Computed values

Q: What does rev-vdW-DF2//r²SCAN+rVV10 give for a neutral Te atom on Si's site in clean Si(001)-2x1 with its in-plane lattice constant changed by −1.5% (lateral cell area of 2.29 nm²) (remark: r2SCAN+rVV10 missed its lab check; includes a rearrangement of the surface; may include the trapping of the dopant's carrier)?
A: The E(top layer) − E(layer 9) is -3.31 eV, the segregation energy from the ninth to the third atomic layer (under a dimer row), negative if favourable is -0.73 eV and the E_seg(9→4), site below a dimer row, negative = favourable is -1.11 eV.